Computed values

We ran r2SCAN+rVV10 on a-SiO₂–P₂O₅ (83.7 mol% SiO₂, 16.3 mol% P₂O₅) (remark: a learned potential made the glass) and found that its harmonic specific heat at 100 K is 0.264 J/(g K), its harmonic specific heat at 150 K is 0.411 J/(g K), its harmonic specific heat at 200 K is 0.535 J/(g K), its harmonic specific heat at 250 K is 0.640 J/(g K), its harmonic specific heat at 300 K is 0.730 J/(g K) and its harmonic specific heat at 400 K is 0.867 J/(g K).
When a-La₀.₆₁Al₀.₂₉Ba₀.₁O₀.₈₇N₀.₃₉ is calculated with r2SCAN+rVV10 (remark: a learned potential made the glass), the ion-clamped dielectric constant is 4.68 and the static relative permittivity is 24.2.
We ran HSE06 hybrid DFT on a-Ga₁₃Ge₃₉Se₄₈ (at.%) (remark: a learned potential made the glass) and found that its computed gap without tail states is 1.885 eV.
We ran r2SCAN+rVV10 on a-HfO₂–Al₂O₃–TiO₂ (78.2 mol% HfO₂, 11.7 mol% Al₂O₃, 10.1 mol% TiO₂) (remark: a learned potential made the glass) and found that its harmonic specific heat at 100 K is 0.126 J/(g K), its harmonic specific heat at 150 K is 0.193 J/(g K), its harmonic specific heat at 200 K is 0.247 J/(g K), its harmonic specific heat at 250 K is 0.289 J/(g K), its harmonic specific heat at 300 K is 0.321 J/(g K) and its harmonic specific heat at 400 K is 0.362 J/(g K).
We ran r2SCAN meta-GGA on K at an interstitial site in a-O₆₂.₅Al₂₅Hf₁₂.₅ (average over sites) (remark: the same calculation in HSE06 failed its lab check; a learned potential made the glass) and found that its (+/0) thermodynamic transition level above the valence band edge is 4.20 eV.
We ran r2SCAN meta-GGA on W₇₃Ni₂₇ metallic glass (at.%) (remark: a learned potential made the glass; some cells are partly ordered) and found that its harmonic specific heat at 100 K is 0.112 J/(g K), its harmonic specific heat at 150 K is 0.137 J/(g K), its harmonic specific heat at 200 K is 0.148 J/(g K), its harmonic specific heat at 250 K is 0.154 J/(g K), its harmonic specific heat at 300 K is 0.158 J/(g K) and its harmonic specific heat at 400 K is 0.161 J/(g K).
When a-SiO₂–MgO–P₂O₅ (64.8 mol% SiO₂, 23.5 mol% MgO, 11.7 mol% P₂O₅) is calculated with r2SCAN+rVV10 (remark: a learned potential made the glass), the mean Born effective charge (BEC) on magnesium atoms is 2.06 e, the mean Born effective charge (BEC) on oxygen atoms is -1.60 e, the mean Born effective charge (BEC) on phosphorus atoms is 3.44 e and the mean Born effective charge (BEC) on silicon atoms is 3.22 e.
When amorphous In47Zn27W16Ga10 oxide is calculated with r2SCAN+rVV10 (remark: a learned potential made the glass; this method failed its lab check; its conductivities tend to be low), the kAF (T = 300 K) is 0.704 W/mK and the 300 K thermal diffusivity is 0.285 mm²/s.